- decomposition of surface-bound BI₃ to surface-bound BI₂ and iodine adatom on Mo(321): RPBE//rev-vdW-DF2 (remark: the saddle is mainly another motion than the bond's breaking; a reactant or product has no intact minimum; further bonds break past the saddle) energy of the transition state relative to the gas-phase reactant -0.72 eV
- reaction Rh(CH2CHCHCH2)(Cp)* → Rh(CH2CHCHCH)(Cp)* + H* on Rh(100): r2SCAN+rVV10//rev-vdW-DF2 (remark: the same calculation in rev-vdW-DF2 missed its lab check; it probably has a faster way to split) energy of the transition state relative to the gas-phase reactant -3.93 eV
- surface reaction HCHO* → HCO* + H* over Ru(0001) in the presence of 2.5 adsorbed acac groups per nm², 1.59 nm² cell, acac: acetylacetonate: RPBE//rev-vdW-DF2 (remark: any barrier to entering the layer is left out) energy of the transition state relative to the gas-phase reactant 0.22 eV
- H₂* dissociation to 2 H* on Ir(211) + 2.2 hfac/nm², 1.82 nm² cell, hfac: hexafluoroacetylacetonate: optB88-vdW//rev-vdW-DF2 (remark: the same calculation in rev-vdW-DF2 missed its lab check on clean surfaces' barriers; any barrier to entering the layer is left out; the saddle is mainly another motion than the bond's breaking) energy of the transition state relative to the gas-phase reactant -0.23 eV